First-principles data

HSE06 predicts that W on Hf's site next to interstitial H in HfZrO4 in Pc (polar orthorhombic phase, Hf and Zr in alternate (001) planes, charge -2, spin 1/2, about C1 symmetry, nucleus: W with 1 H at 1.71 Å, 6 O at 2.06 to 2.29 Å and 1 Zr at 2.91 Å, part of the defect and with the most spin) (remark: transition-metal guests' couplings missed their lab check; much of the isotropic part may be the PAW potential's error; the PAW potential made test molecules' isotropic parts too large; the orbital term is left out, and may be large; the isotropic part lacks core polarization; in a test radical the isotropic part was over 25% off the all-electron value) has a ¹⁸³W A-tensor principal component with the smallest absolute value of -91.3 MHz, a tungsten-183 principal hyperfine parameter (middle by magnitude) of -142 MHz and a tungsten-183 hyperfine interaction tensor eigenvalue of greatest magnitude of -179 MHz. HSE06 predicts that a pair made of a Si atom occupying a Hf lattice site and a W atom occupying a Hf lattice site (SiHf–WHf) in monoclinic hafnia (charge -1, spin 1/2, about C1 symmetry, nucleus: W with 7 O at 2.04 to 2.18 Å, part of the defect and with the most spin) (remark: transition-metal guests' couplings missed their lab check; may be spin-contaminated; much of the isotropic part may be the PAW potential's error; the PAW potential made test molecules' isotropic parts too large; the orbital term is left out, and may be large; the isotropic part lacks core polarization; in a test radical the isotropic part was over 25% off the all-electron value) has a ¹⁸³W A-tensor principal component with the smallest absolute value of -324 MHz, a tungsten-183 principal hyperfine parameter (middle by magnitude) of -359 MHz and a tungsten-183 hyperfine interaction tensor eigenvalue of greatest magnitude of -397 MHz.